Simulation summary

At the HSE06 level, C on O's site next to Y on Hf's site in HfZrO4 (space group Pc) (polar orthorhombic phase, Hf and Zr in alternate (001) planes, charge 0, spin 1/2, on the O site with 2 Hf and 2 Zr at a mean 2.19 Å, about C1 symmetry, nucleus: O with 1 C at 1.43 Å, 2 Zr at 2.17 to 2.22 Å and 2 Hf at 2.58 to 2.73 Å, 1.43 Å from the atom with the most spin) (remark: this charge is never the stable one) shows a l = 1 component of the spin population in the atom's PAW sphere of 0.076 electrons. According to rev-vdW-DF2, the band of the O-H stretch of hydrogen-bonded OH bonded to Si (the 2nd highest in wavenumber of 3 such; one mode per cell) at the reacting site after the step O-H* + SiMe3(NEt2) → O-SiMe2(NEt2)* + CH4 on amorphous SiO2 with 4.1 OH per nm² (1.5 nm² cell) (remark: such values missed their lab check in r2SCAN+rVV10; one small patch, and a learned potential made the glass; the product may have lower forms) has a wave number (harmonic) of 3216 cm-1. According to RPBE, Mg diffusion along the [11̄00] symmetric tilt boundary with a (112̄2) boundary plane in hcp Ru (remark: the same calculation in r2SCAN missed its lab check) has an energy of substitutional Mg relative to the lowest-energy Mg configuration there of 0.00 eV and an E(Mg_Ru + V_Ru pair) − E(most stable Mg state there) of 1.78 eV. According to r2SCAN-D4/SMD//B3LYP-D4, the aqueous cleavage of the In-O bond of In(OH)2(H2O)-OIn(OH)2(H2O) (a cluster model of In2O3) by NH3 (3 further explicit waters, etchant at 1 mol/L, an alternative to the lowest path found, a path on which the metal first binds the new group) (remark: this method missed its lab check; the metal has fewer neighbors than in many solids, so may react far more easily than its film; the metal may hold too few waters; ωB97M-V's barriers on metals are below measured ones; forms with a further bridge, which can be much lower, were left out) has a largest free energy barrier at 25 °C measured from the reactants or any preceding minimum of 41.4 kJ mol⁻¹. According to harmonic transition-state theory on optB88-vdW//rev-vdW-DF2, H transfer to the surface (SiH₂Cl₂* → SiHCl₂* + H*) on the Si-terminated Mo₃Si(110) slab with a preadsorbed I layer of 5.9 atoms nm⁻² (simulation cell of 1.35 nm² in the surface plane) (remark: the same calculation in rev-vdW-DF2 missed its lab check on clean surfaces' barriers; an adsorbed state may be short-lived) has a log10(k_1/s⁻¹), forward step, T = 200 °C of -0.4, a log10(k_1/s⁻¹), forward step, T = 300 °C of 1.7, a log10(k_1/s⁻¹), forward step, T = 400 °C of 3.2 and a log10 k_b (s⁻¹ per site, unit coverages) at 300 °C of 12.9. According to r2SCAN+rVV10//rev-vdW-DF2, the reaction SiN(C(CH3)(NCH(CH3)2))(CH(CH3)2)* → iPr-amd* + Si* on Co/Si-terminated CoSi2(110) (iPr-amd: N,N'-diisopropylacetamidinate) (remark: not checked against measurements) has a reaction energy at infinite separation of the adsorbed species of 0.32 eV. According to optB86b-vdW on r2SCAN geometries, Mn substituting for Si (Mn_Si) in rhodium silicide (space group Pnma) (chemical-potential range limited by precipitation of the pure elements or by vacancies forming spontaneously, without other compounds as competing phases) (remark: not checked against measurements) has a defect formation energy of dissolved Mn, Rh-rich chemical potentials, bulk Mn reference of 0.87 eV and a defect formation energy of dissolved Mn, Si-rich chemical potentials, bulk Mn reference of 2.44 eV. At the r2SCAN+rVV10 level, the reaction Si-H + H2 → Si-H + H2 of one molecule with one Si-H bond in hydrogenated amorphous silicon carbon nitride (SiCN:H) with 21 at.% H (model composition Si₄₆N₃₂C₂₆H₂₈) (at one 1.46 Å bond picked as typical, with the attacked Si bonded to 1 H and 3 N, and the leaving H to 1 Si, with the molecule beside it, before it reacts) (remark: the glass is a bond-switching model) shows a net atomic charge on the attacked Si (Bader) of 2.98 e, a Bader charge of the leaving hydrogen of -0.67 e, a Bader charge on the attacking H atom of the molecule of 0.03 e and a Bader charge of the transferred hydrogen of -0.05 e. According to CCSD(T)//ωB97X-D3(BJ), the gas-phase dissociation AlF3(PMe3) → AlF3 + PMe3 (remark: not checked against measurements) has a bond dissociation energy (BDE) at 0 K of 1.47 eV. At the r2SCAN+rVV10 level, Al(100) + 9.4 I/nm² (adsorbed on the bare surface) (lateral cell area of 1.27 nm²) (remark: a rebuilt layer, which a real surface needn't reach; from a provisional projection) shows a ⟨ICOHP⟩ of intact Al–Al back bonds, before modification, surface Al sites taking up 1 added I of -1.94 eV and a final-state average ICOHP of the unbroken back bonds to Al of surface Al atoms having 1 added I neighbors of -2.07 eV. At the LAK with a full core hole on r2SCAN geometries level, an O atom (neighbours Ga at 1.81 Å (which has 4 O), Zn at 2.00 Å (5 O), In at 2.15 Å (6 O), In at 2.51 Å (6 O)) in amorphous In-Ga-Zn oxide (In:Ga:Zn = 2:2:1) (defect-free, quenched sample 8, 1 eV broadening, energy scale calibrated to ZnO's measured peak) (remark: not checked against measurements; a learned potential made the glass) shows a σ_peak (O K-edge absorption, 1st of 3 peaks) of 0.88 Mb, a cross section at the 2nd of 3 maxima in the O K-edge NEXAFS of 1.05 Mb and an O K-edge NEXAFS cross section at the 3rd of 3 maxima of 0.62 Mb. According to r2SCAN+rVV10, ferroelectric orthorhombic (Pca2_1) Hf₀.₅Zr₀.₅O₂(111) sandwiched between short-circuited Rh(111) electrodes (6 cation planes thick, ordered alloy, fcc Rh strained to fit the film, abrupt single-domain model, polarization counted from cubic fluorite, with 1/2 O removed and 1/2 N added for each outermost cation at its top interface, polarized toward the top interface, at the interface that the polarization points away from) (remark: not checked against measurements) has an interlayer spacing between the last cation layer of the film and the first electrode layer of 2.86 Å, a buckling of the first electrode layer of 0.13 Å, an electrode Bader charge (half nearest the interface) of 0.86 e/nm², an average net Bader charge of the outermost O in the film of -1.23 e and a z(outermost O) − z(outermost cations) in the film (z pointing outward) of 0.96 Å. At the r²SCAN level, a Be–O defect pair (Be_Ga–O_As) in zincblende gallium arsenide (space group F4̄3m) (charge 0, C3v symmetry, local vibrational mode: the 2nd highest of 3, 2-fold degenerate) shows an isotopic shift in harmonic frequency when the defect's ¹⁶O is replaced by ¹⁸O of -21.2 cm-1. According to r2SCAN+rVV10//rev-vdW-DF2, the dissociation of adsorbed SiHCl₃ into adsorbed SiHCl₂ and Cl on I-covered, Si-terminated tetragonal MoSi₂(112) (5.6 I nm⁻²) (simulation cell of 1.24 nm² in the surface plane) (remark: the same calculation in rev-vdW-DF2 missed its lab check on clean surfaces' barriers; the barrier may be too high, as the path starts above the reactants' lowest state; the surface itself rearranges; the layer rearranges into a higher form than its reference, and a lower one may exist; the search may have missed a lower arrangement of the layer) has an E_TS relative to the gas-phase reactant of 1.55 eV. At the ωB97X-D3(BJ) level, the gas-phase protolysis MoHCp(CO)3 + N2H4 → Mo(NH2NH)Cp(CO)3 + H2 shows a r(Mo–N) for the bond formed in the first product of 2.12 Å, a first-product Mayer bond order for the newly created Mo–N bond of 0.84, a Hirshfeld charge q(Mo) in the first product of 0.39 e, a bond length d_H-H (new bond in product 2) of 0.76 Å and a MBO of the newly formed H–H bond in the second product of 1.00. According to RPBE//r2SCAN+rVV10, the etch step *OH + *OH → *O + H2O(g) (H2O forming from OH and a neighbouring OH; once the site has reacted with 2 HF) on bare α-Al2O3(1-102) (1.22 nm² cell) (remark: not checked against measurements; the initial surface may have a lower form) has an energy barrier of 1.34 eV. At the HSE06 level, Ag substituting for Si (Ag_Si) in zincblende Si₀.₅Ge₀.₅ (an ordered alloy, charge 0, spin 1/2, about Cs symmetry, nucleus: Si with 4 Ge at 2.38 to 2.40 Å, 4.67 Å from the atom with the most spin, mean of 2 alike) (remark: not the lowest state that a search found; not HSE06's ground state; may be spin-contaminated; sensitive to the k-mesh; rough, as it's sensitive to the k-mesh; the isotropic part lacks core polarization) shows a ²⁹Si HFC A_xx (principal value of smallest magnitude) of -7.15 MHz, an intermediate-magnitude principal value of the ²⁹Si hyperfine tensor of -8.27 MHz and a silicon-29 hyperfine interaction along the principal axis of strongest coupling of -19.6 MHz. At the r2SCAN+rVV10 with PBEsol's Born charges and ε∞ level, RP-structured Ca₅Zr₄O₁₃ (stress-free, space group Cmc2_1, ideal Ruddlesden-Popper cell axes a ≤ b, single domain at 0 K and fixed strain) (remark: not checked against measurements) shows a static dielectric constant ε_0 in the a direction of 27.0, a b-axis static dielectric constant of 27.0 and a c-axis static κ of 27.8. According to r2SCAN+rVV10, a lone Zr adatom on TiN(111) with O filling all the sites that the next N layer would occupy (remark: an idealized termination) has an adatom–O bond length (shortest) at the most stable site of 2.00 Å, a vertical adatom height in the most favourable adsorption site, referenced to the clean surface's outermost atom of 1.21 Å, a Bader charge at the most stable site of 1.85 e and a magnitude of the adatom's Hirshfeld magnetic moment (spin only) at the lowest-energy site of 0.63 μB. At the optB88-vdW//rev-vdW-DF2 level, CH₃N(CH₂)CH₂CH₂N(CH₃)CH₃ transfer from adsorbed Ni(CH₃N(CH₂)CH₂CH₂N(CH₃)CH₃)Cl₂ to the Al-terminated NiAl(100) surface to leave adsorbed NiCl₂ (remark: the same calculation in rev-vdW-DF2 missed its lab check) shows an activation energy (E_a) relative to the adsorbed reactant state of 0.83 eV. At the rev-vdW-DF2 on r2SCAN+rVV10 geometries level, one triplet O2 molecule in glassy MgSiO₃ (most stable site in a single supercell, center 2.33 Å from the nearest unperturbed host atom, shortest guest–host distance d(O–O) = 2.63 Å) (remark: not checked against measurements; a learned potential made the glass; the search can miss sites where the gas takes an electron or reacts) shows a solution energy (relative to the free gas, negative if bound) of 0.29 eV. According to r2SCAN+rVV10, a ferroelectric Pca2_1 Hf₀.₅Zr₀.₅O₂(001) film sandwiched between W(110) electrodes under short-circuit conditions (8 cation planes thick, ordered alloy, bcc W strained to fit the film, abrupt single-domain model, polarization counted from cubic fluorite, with Pt in place of the metal of the electrode's first plane at its top interface, polarized toward the top interface, planes counted from the interface that the polarization points away from) (remark: not checked against measurements; an electrode reconstructed) has a DOS at the Fermi level in cation layer 1 of 0.080 per eV per cation, a DOS at the Fermi level in cation layer 2 of 0.0041 per eV per cation, a DOS at the Fermi level in cation layer 3 of 0.00019 per eV per cation, a DOS at the Fermi level in cation layer 4 of 1.6e-05 per eV per cation, a DOS at the Fermi level in cation layer 5 of 5.9e-05 per eV per cation and a DOS at the Fermi level in cation layer 6 of 0.00068 per eV per cation. According to HSE06 on r2SCAN geometries, a Zn atom (neighbours O at 1.92, 1.99, 2.05 and 2.45 Å; H at 1.72 Å; nearest metal Ga at 2.99 Å; 1.72 Å from the defect) at an O vacancy holding one H (charge 0; as H on metal; the missing O was bonded to 2 In, 1 Ga and 1 Zn; nearest metals In at 2.0 Å, Zn at 2.2 Å, Ga at 2.4 Å, In at 2.9 Å and Ga at 3.5 Å) in amorphous phase of In-Ga-Zn-O with 2:3:1 cation stoichiometry (remark: not checked against measurements; a learned potential made the glass; it may ionize in a larger cell; the isotropic part lacks core polarization; this form is never the stable one in HSE06) has a Fermi contact term a_iso for ⁶⁷Zn of 12.1 MHz, a ⁶⁷Zn hyperfine tensor eigenvalue closest to zero of 10.3 MHz, an intermediate-magnitude ⁶⁷Zn A-tensor principal component of 11.1 MHz and a ⁶⁷Zn hyperfine principal value (largest in magnitude) of 14.9 MHz. According to rev-vdW-DF2, an ordered monolayer of the thiol C4H10S (R-SH → RS* + H*, R = butyl, H* on a surface anion) on adsorbate-free AlN(101̄0) (1-molecule cell, 3.24 molecules/nm²) has a tail gauche bond count of 0 per cell, an average number of bonds between adsorbate and surface, N_b of 2 per molecule and a mean bond length between adsorbate S and surface Al of 2.47 Å. At the PBEsol level, antisite disorder in Al3V (space group I4/mmm) (D022 structure, long-range order parameter 0.75, where 1 is ordered and 0 random, begun with parallel moments) shows an approx. Al share of PDOS(E_F) of 10 % and an approx. V share of PDOS(E_F) of 90 %. At the G0W0 from r2SCAN + r2SCAN relaxation energies level, Ti in an interstitial position (Tiᵢ) in cubic lanthanum oxide (remark: a lower state may be missing; less sure for a partly filled d or f shell; r2SCAN misplaces the host's 4f levels; an unsure finite-size correction; the host's gap may be too narrow; not converged with the cell's size; not checked against measurements) shows a (3+/4+) charge transition level above the VBM of 3.36 eV. According to HISS, Pd substituting for Zr (Pd_Zr) in m-zirconia (net magnetization 1 μB (q = -1), 0 μB (q = -2), metastable geometry for q = -2) (remark: a lower electronic state was found; the host also self-traps holes; such values missed their lab check) has a luminescence band width at 0 K for capture of a hole by the defect with charge -2 of 0.55 eV. According to r²SCAN, a Ga atom (bonded to 4 O; 3.79 Å from the defect) at an O vacancy holding one H (charge +1; as H on metal; the missing O was bonded to 3 Ga; nearest metals Ga at 1.9 Å, Ga at 2.0 Å, Ga at 2.3 Å, Ga at 3.4 Å and Ga at 3.4 Å) in amorphous Ga-Zn oxide (Ga:Zn = 5:1) (remark: not checked against measurements; a learned potential made the glass; without the cell's charged background, about 0.2 eV higher per unit of positive charge; with the core hole its sign may differ) has a Ga 1s binding energy shift in the initial-state approximation, relative to the Ga mean in the pristine film of -0.16 eV and an initial-state Ga 1s core-level binding energy shift relative to the same atom in the defect-free structure of 0.00 eV. According to HSE06, a C–Zr defect pair (C_O–Zr_Hf) in monoclinic hafnium oxide (space group P2₁/c) (charge +1, spin 1/2, on the O site with 3 Hf at a mean 2.08 Å, about C1 symmetry, nucleus: O with 1 C at 1.45 Å, 2 Hf at 2.21 Å and 1 Zr at 2.22 Å, 1.45 Å from the atom with the most spin) has a ¹⁷O Fermi contact term of -11.2 MHz, an A_dip(¹⁷O) (A∥ = A_iso + 2A_dip) of -12.0 MHz, a C_Q(¹⁷O) of -7.22 MHz, a quadrupole asymmetry parameter of 0.42, an atomic spin population (Voronoi partitioning) of 0.074 electrons and a s contribution to the site's PAW-sphere spin magnetisation of 0.001 electrons. At the RPBE//rev-vdW-DF2 level, the reaction Si3H8* → SiH3SiH2* + SiH3* on Co/Si-terminated CoSi(100) precovered with 1.9 (Cp) per nm² (1.56 nm² cell) (remark: the clean surface's cell may differ in width) shows a coverage-induced shift of the transition-state energy from its clean-surface value, both relative to the gas phase of 0.65 eV. According to DD-PBE0 + transition-state theory with r2SCAN prefactors, an O vacancy in amorphous InGaZnO4 of low density (5.53 g/cm³) (168-atom sample no. 3) (remark: a learned potential made the glass; not checked against measurements; corrected for the glass's own relaxation) has a log₁₀(D / cm² s⁻¹) at 100 °C for E_F = E_CBM, including trapping at q = 0 of -26.9, a log₁₀(D / cm² s⁻¹) at 200 °C for E_F = E_CBM, including trapping at q = 0 of -21.0, a log₁₀(D / cm² s⁻¹) at 300 °C for E_F = E_CBM, including trapping at q = 0 of -17.2 and a log₁₀(D / cm² s⁻¹) at 400 °C for E_F = E_CBM, including trapping at q = 0 of -14.5. According to collision-limit rate theory on CCSD(T)//ωB97X-D3(BJ), the ligand redistribution AlH₂F(g) + BH₃(g) → AlH₃(g) + BH₂F(g) (remark: not checked against measurements; no saddle was found, and the real rate may be far lower; the pair may be trapped as a complex) has an upper-bound log₁₀[k_∞(100 °C)/(cm³ molec⁻¹ s⁻¹)] of -15.3, an upper-bound log₁₀[k_∞(200 °C)/(cm³ molec⁻¹ s⁻¹)] of -14.0, an upper-bound log₁₀[k_∞(300 °C)/(cm³ molec⁻¹ s⁻¹)] of -13.1 and an upper-bound log₁₀[k_∞(400 °C)/(cm³ molec⁻¹ s⁻¹)] of -12.5.